{"compound": "CuAu-type NaBi", "method": "r2SCAN+rVV10", "formation energy [eV per atom]": -0.39, "measured": "formation enthalpy = -15.6 kcal/mol (298 K)"}
{"compound": "TaNi2Zn", "space_group": "Fm-3m, cubic", "method": "r2SCAN", "lightness (L*)": 76, "CIELAB a*": -3, "colour coordinate b*": 2, "colour coordinate C* (CIELAB)": 4}
{"compound": "CuClF", "space_group": "Pmmn", "method": "r2SCAN+rVV10 shifted to the HSE06 gap", "refractive index in the long-wavelength limit": 1.83, "electronic dielectric constant": 3.35, "n(589 nm)": 1.91, "optical birefringence (λ → ∞)": 0.459, "589 nm birefringence": 0.566, "reciprocal dispersive power": 12}
{"compound": "PS", "space_group": "P21/c, monoclinic", "method": "r2SCAN+rVV10", "b-axis hole mass mh,b [m_e]": 0.79, "hole effective mass perpendicular to the bc plane [m_e]": 1.4, "c-axis hole effective mass [m_e]": 3.7}
{"compound": "HfTaNb3", "space_group": "Cmcm", "method": "r2SCAN", "atomic volume [A^3/atom]": 18.8}
{"compound": "UIr3", "space_group": "Pm-3m, cubic", "method": "r2SCAN", "magnitude of the spin contribution to the uranium magnetic moment in the presence of SOC [Bohr magnetons]": 0.42, "total spin magnetic moment with spin-orbit coupling [μB per formula unit]": 0.27}
{"compound": "Pr2Ni3Ge5", "space_group": "Ibam, orthorhombic", "method": "r2SCAN", "atomic volume [A^3/atom]": 17.3}
{"compound": "Y4Ni2Ru", "space_group": "C2/m", "method": "r2SCAN", "dNN(Ni–Ni) [Å]": 2.42, "nearest-neighbour Y–Ru distance [Å]": 2.72}